Ca1 O6 S1 W1 (space group P3, No. 143) was studied in DFT (PBEsol), where its isotropic shear modulus μ (Hill approximation) equals 27.42 GPa, its Hill Young's modulus EH equals 70.77 GPa, its second-order elastic constant C11 equals 110.8 GPa, its second-order elastic constant C12 equals 51.54 GPa and its second-order elastic constant C13 equals 35.83 GPa.